rhombohedral ordered Mg₀.₅Zn₀.₅HfO₃ (R3, no. 146) | SevenNet-l3i5 (machine-learned potential) | lowest optical phonon frequency at Γ (imaginary shown as negative) 90.95 cm⁻¹
trigonal ScInGa₂O₆ (P3m1, no. 156), under 4 GPa pressure | DFT-PBEsol | lowest optical phonon frequency at Γ (imaginary shown as negative) 79.59 cm⁻¹ | average ε∞ 4.589 | polarization-averaged long-wavelength refractive index 2.142 | double refraction (ne − no) -0.031
tetragonal KMgBi (P4/nmm, no. 129) | PET-OMat-S (machine-learned potential) | lowest optical phonon frequency at Γ (imaginary shown as negative) 50.77 cm⁻¹
tetragonal TaVCN (P4/mmm, no. 123) | PET-OMat-S (machine-learned potential) | lowest optical phonon frequency at Γ (imaginary shown as negative) 81.74 cm⁻¹
tetragonal Sr₂SbNbO₆ (P4/mmm, no. 123) | DFT-PBE | lowest optical phonon frequency at Γ (imaginary shown as negative) -169.5 cm⁻¹
rhombohedral ordered Cs₀.₅Li₀.₅TaO₃ (R3m, no. 160) | SevenNet-l3i5 (machine-learned potential) | lowest optical phonon frequency at Γ (imaginary shown as negative) 98.12 cm⁻¹
rhombohedral InS (R3m, no. 160) | PBE+D3(BJ) | lowest optical phonon frequency at Γ (imaginary shown as negative) 47.04 cm⁻¹
cubic Ag₃Sn (Pm3̄m, no. 221) | WC | lowest optical phonon frequency at Γ (imaginary shown as negative) 96.23 cm⁻¹
trigonal ordered Hf₀.₅Ti₀.₅S₂ (P3̄m1, no. 164), uniaxial [0001] strain of -1.2% | r²SCAN+rVV10 | lowest optical phonon frequency at Γ (imaginary shown as negative) 34.09 cm⁻¹
WC-type MoN (P6̄m2, no. 187), ε_biax = -3% in the (0001) plane | DFT-PBE | lowest optical phonon frequency at Γ (imaginary shown as negative) 514.8 cm⁻¹
hexagonal SiC (P6₃/mmc, no. 194) | DFT (LDA) | lowest optical phonon frequency at Γ (imaginary shown as negative) 33.95 cm⁻¹
MoSe2, sheet | PET-MAD-S 1.6 (machine-learned potential) | lowest optical phonon frequency at Γ (imaginary shown as negative) 145.8 cm⁻¹